DFT results

α-cristobalite SiO2(101) with 4.9 single silanols per nm², band of the bend of OH bonded to Si (the lower in wavenumber of 2 such; one mode per cell) at the reacting site after the step O-SiH3* + H2O → O-SiH2(OH)* + H2 (earlier: SiH3(NiPr2) binds at O-H and loses NiPr2 as HNiPr2), 1.6 nm² cell
functional: r2SCAN+rVV10
remark: such values missed their lab check in r2SCAN+rVV10; the product may have lower forms
harmonic vibrational frequency: 1032 1/cm
harmonic freq. (deuterated, H → D): 781 1/cm

clean Si(111)-2×2 with adatoms, band of the bend of SiH bonded to four Si (2 modes per cell) at the reacting site after the step SnH4(g) → SnH3* + H* (at an adatom and the nearest rest atom (bare Si and bare Si)), in-plane cell area of 1.5 nm²
functional: PBEsol
remark: the product may have lower forms
intensity-weighted harmonic frequency ΣI_iω_i/ΣI_i: 541 1/cm